Cu diffusion along the [1-100] symmetric tilt boundary with a (11-22) boundary plane in hcp Ru / DFT (r2SCAN) (remark: this method missed its lab check) / energy of substitutional Cu above the most favourable Cu configuration there: 0.00 eV / energy of the Cu–vacancy pair on the Ru lattice sites above the Cu ground-state configuration there: 2.15 eV